Computed values

monoclinic Y₂Al₂C₃ (C2/m) | DFT-r2SCAN | net magnetic moment μ 0.00 μB per atom
4Hb-tantalum diselenide | r2SCAN+D4 (remark: the magnetic order is undecided) | net magnetic moment μ 0.00 μB per atom
orthorhombic Zn₃GaS₄Cl (Cmc2₁) | r2SCAN+rVV10 | net magnetic moment μ 0.00 μB per atom
tetragonal KBa₃Sn₂TaO₁₀ (P4/nmm) | DFT-r2SCAN | net magnetic moment μ 0.00 μB per atom
monoclinic BeSiB₂N₄ (Pc) | DFT-HSE06 | net magnetic moment μ 0.00 μB per atom
triclinic LiGdHg₁₆Be₂Se₂₀ (P1) | r2SCAN+rVV10 (remark: the magnetic order is undecided) | net magnetic moment μ 0.17 μB per atom
rhombohedral CsLaO₂ (R3̄m) | DFT-r2SCAN | net magnetic moment μ 0.00 μB per atom
Ca36SnN12Te17 (C2) | DFT-r2SCAN | net magnetic moment μ 0.00 μB per atom